Computed values

Crystal, Symmetry, Case, Method, Remark, Formation energy [eV]
δ-molybdenum mononitride, No. 186, "neutral Mo vacancy (V(Mo)) (site 2 of 2), 32-atom host supercell, N-rich regime", GGA-PBEsol, -, 0.2
nevskite (BiSe), P-3m1, "neutral Se vacancy (site 1 of 3), 36-atom cell, Se-rich", revPBE+D3(BJ), -, 2.0
Ta7W, Im-3m, "neutral Ta-on-W antisite, 32-atom cell, Ta-rich", GGA-PBE, -, 0.0
Mg2CdZn2O5, No. 8, "neutral native Cd interstitial (Cd(i)), 30-atom cell, μ_i = μ_i(pure element)", PET-MAD-S 1.6 (machine-learned potential), doubtful: a label or description may not fit the structure that was computed, 2.6
antifluorite dipotassium monoxide, -, "neutral O vacancy (V(O)), 48-atom host supercell, K-rich regime", SevenNet-l3i5 (machine-learned potential), -, 0.1
TiCo2NiSi5, No. 44, "neutral interstitial B (B(i)), 36-atom cell, μ_i = μ_i(pure element)", PET-OMAD-S (machine-learned potential), -, 0.9
Hg4TeS3, No. 215, "neutral S vacancy (V(S)), 32-atom cell, μ_i = μ_i(pure element)", LDA, doubtful: it includes the strain energy of another functional's geometry, 1.3
Ga2AlPAs2, P3m1, "neutral Ga-on-As antisite (next to 4 Ga), 24-atom cell, from the pure elements", r²SCAN, doubtful: it includes the strain energy of another functional's geometry, 2.0
In3GaAl2As6, P3m1, "neutral Ga-on-As antisite (site 2 of 6), 36-atom cell, from the pure elements", PBEsol+D3(BJ), doubtful: it includes the strain energy of another functional's geometry, 1.9
wurtzite boron monophosphide, -, "neutral B antisite on the P site (B(P)), 36-atom host supercell, P-rich regime", rVV10, doubtful: it includes the strain energy of another functional's geometry, 3.9
Nb2VN3, No. 187, "neutral N vacancy (Vac(N)) (next to 3 Nb and 3 V), 24-atom cell, μ_i = μ_i(pure element)", GGA-PBE, -, 4.0
GeSiCSn, P3m1, "neutral Si interstitial, 32-atom cell, from the pure elements", r²SCAN+D3(BJ), doubtful: it includes the strain energy of another functional's geometry, 4.5
Ge3Si3N8, R3, "neutral N vacancy (next to 3 Ge), 28-atom cell, from the pure elements", SevenNet-0 (machine-learned potential), -, 1.5
Ge5C, No. 156, "neutral C vacancy (V(C)), 24-atom host supercell, C-rich regime", PET-OMAD-S (machine-learned potential), -, -1.7
CdZn5S6, No. 156, "neutral Zn vacancy (V(Zn)) (site 3 of 5), 36-atom cell, μ_i = μ_i(pure element)", GGA-PBE, doubtful: it includes the strain energy of another functional's geometry, 3.8
Rh3Al, P63/mmc, "neutral Rh vacancy, 24-atom cell, Rh-rich", SCAN, doubtful: it includes the strain energy of another functional's geometry, 1.8
Mg2AgZn, No. 225, "neutral Mg antisite on the Ag site (Mg(Ag)), 32-atom cell, μ_i = μ_i(pure element)", PBE+D3(BJ), doubtful: it includes the strain energy of another functional's geometry, 0.6
MgCuAl2, Cmcm, "neutral Mg vacancy, 32-atom cell, from the pure elements", r²SCAN+D3(BJ), doubtful: it includes the strain energy of another functional's geometry, 1.6
TaSSe, No. 186, "neutral Ta vacancy (V(Ta)), 24-atom cell, μ_i = μ_i(pure element)", LDA, doubtful: it includes the strain energy of another functional's geometry, 4.7
platinum, No. 225, "neutral interstitial H (H(i)), 27-atom cell, μ_i = μ_i(pure element)", LDA, doubtful: it includes the strain energy of another functional's geometry, 0.0
RuNiSi4, No. 123, "neutral Ni vacancy (V(Ni)), 24-atom cell, μ_i = μ_i(pure element)", SCAN, doubtful: it includes the strain energy of another functional's geometry, 2.7
Ge7C, No. 156, "neutral C antisite on the Ge site (C(Ge)) (site 3 of 7), 32-atom host supercell, C-rich regime", TPSS, doubtful: it includes the strain energy of another functional's geometry, 1.9
Ga7AlAs8, No. 6, "neutral As antisite on the Ga site (As(Ga)) (site 5 of 5), 32-atom cell, μ_i = μ_i(pure element)", r²SCAN+D4, doubtful: it includes the strain energy of another functional's geometry, 2.3
wurtzite magnesium telluride, -, "neutral Mg vacancy (V(Mg)), 36-atom host supercell, Te-rich regime", SevenNet-0 (machine-learned potential), -, 0.4